Simulation summary

| Crystal | Case | Functional | Remark | Arrhenius parameter E_a for the rate constant from the adsorbed state at 250 °C [eV] | log10(k/s⁻¹) from the adsorbed state at 250 °C | log10(k_rev/s⁻¹) at 250 °C | Arrhenius activation energy for desorption of the gaseous product at 250 °C [eV] | log10 of the desorption rate constant of the gaseous product in s⁻¹ at 250 °C | Base-10 logarithm of the reactive sticking coefficient, 250 °C |
|---|---|---|---|---|---|---|---|---|---|
| amorphous SiO2 film surface with an areal OH density of 4.1/nm² | reaction Mo(CO)6 → Mo(CO)5* + CO at a full inhibitor layer of methanesulfonic acid (bound by MeSO3H + OH* → CH3SO3* + H2O; 3.4 per nm²), less one molecule per cell,, 10 Pa gas pressure, 1.45 nm² cell | transition-state theory on optB88-vdW//r2SCAN+rVV10 | not checked against measurements; one patch of a glass that a learned potential made; the slab has a lower form; with estimated vibrations | 1.41 | -0.6 | 11.9 | 0.24 | 11.2 | -8.1 |